Within HSE06, NaAgHgGeSSe$_3$ in P1 (biaxially strained by +2% in the (010) plane, cell otherwise fixed) is found to have a computed E$_g$^dir of 1.185 eV, an energy relative to the unstrained structure of 5.402 meV/atom and a mean in-plane stress σ$_∥$ (positive = tensile) of 1.558 GPa.
ZrNb in Pm-3m was studied in PBEsol, where its V/N equals 19.5 Å³ per atom.